Simulation summary

Zr2RuPdBi2 (space group I-42d); DFT (r2SCAN); strongest infrared line: 201 cm-1; strongest infrared line's intensity: 1089 km/mol; total infrared intensity: 2228 km/mol; highest polar longitudinal frequency: 231 cm-1
CaUO4 (space group R-3m); hybrid DFT (HSE06); electronic permittivity: 4.89; refractive index: 2.21; birefringence: 0.167; reflectance below the gap: 0.142; electronic polarisability: 10.3 Å³ per formula unit
zincblende gallium(III) nitride, p-type transport; HSE06 + spin-orbit coupling; Seebeck coefficient at 600 K (doping 1e+18 per cm³): 714 μV/K; Seebeck coefficient at 600 K (doping 1e+19 per cm³): 516 μV/K; Seebeck coefficient at 600 K (doping 1e+20 per cm³): 320 μV/K; Seebeck coefficient at 600 K (doping 1e+21 per cm³): 139 μV/K
gadolinium chromium borate (GdCr3(BO3)4) (space group R32); r2SCAN+U; magnetic moment: 0.80 μB/atom